an anti-aligned PtSe$_2$-on-HfS$_2$ bilayer in the AbC BaC registry (sites lettered from the bottom, anions in capitals, strained to a common lattice) was studied in HSE06-D3(BJ) on r²SCAN+rVV10 geometries (remark: not checked against measurements; sensitive to the layer spacing, which this method didn't relax), where its energy relative to AbC AcB stacking equals 18.58 meV per unit cell.